DFT results

Crystal & Space group & Functional & Result \\
\hline
Cd$_{3}$MgO$_{4}$ & P3m1, No. 156 & DFT-PBE & V/N 16 Å^3/atom \\
AlYSc$_{2}$O$_{6}$ & R3, No. 146 & DFT-PBE & formation energy -3.3 eV/atom \\